Simulation summary

EuScAl8 (C2/m), -2.25% uniaxial strain along [010] by DFT-LDA => longest distance from Eu to its first shell of neighbours 3.630 Å, mean transverse strain 0.918 %
monoclinic EuGaO3 (#12), [100] axis strained uniaxially by -1.6% by DFT (PBEsol) => longest distance from Eu to its first shell of neighbours 2.379 Å, mean transverse strain 0.574 %